Within r²SCAN, Ag1 Cu1 Li1 [P3m1] (on the lattice of PdAgCu) is found to have a resistivity from phonons at 300 K (in the basal plane) of 6.734 μΩ cm, a resistivity from phonons at 300 K (along c) of 17.40 μΩ cm, an electron-phonon coupling constant λ of 0.437 and an electrons' mean free path at 300 K of 10.91 nm.
Ag1 Cu1 Zr4 [Cmmm] was studied in optPBE-vdW, where its volume equals 20.7 Å³/atom.